When Ir2Au2Be3 (space group I4/mmm) is calculated with DFT (r2SCAN), the shear modulus μ is 70 GPa and the tensile modulus is 188 GPa. We ran DFT (r2SCAN) on CsSc2ThAsTe3 (space group P-3m1) and found that its shear modulus μ is 26 GPa and its tensile modulus is 65 GPa. We ran DFT (r2SCAN) on Mn4MoN5 (space group R3m) and found that its shear modulus μ is 99 GPa and its tensile modulus is 258 GPa. We ran DFT (r2SCAN) on Ti8O15 (space group C2/m) and found that its shear modulus μ is 50 GPa and its tensile modulus is 125 GPa. When Li2MoO4 (space group R-3) is calculated with r2SCAN+U, the shear modulus μ is 18 GPa and the tensile modulus is 49 GPa. When CaCdHf2O6 (space group R-3) is calculated with DFT (r2SCAN), the shear modulus μ is 57 GPa and the tensile modulus is 151 GPa. When NaBiTe2 (space group R-3m) is calculated with DFT (r2SCAN), the shear modulus μ is 18 GPa and the tensile modulus is 45 GPa. When La6Nb5SiO24 (space group P-1) is calculated with DFT (r2SCAN), the shear modulus μ is 39 GPa and the tensile modulus is 105 GPa. When YWPd6 (space group P4/mmm) is calculated with DFT (r2SCAN), the shear modulus μ is 75 GPa and the tensile modulus is 196 GPa. When Y2GeO5 (space group C2/c) is calculated with DFT (r2SCAN), the shear modulus μ is 53 GPa and the tensile modulus is 131 GPa. We ran r2SCAN+rVV10 on NaGaGe2Se6 (space group Cc) and found that its shear modulus μ is 13 GPa and its tensile modulus is 33 GPa. We ran r2SCAN+rVV10 on Ag13Te (space group P-1) and found that its shear modulus μ is 26 GPa and its tensile modulus is 71 GPa.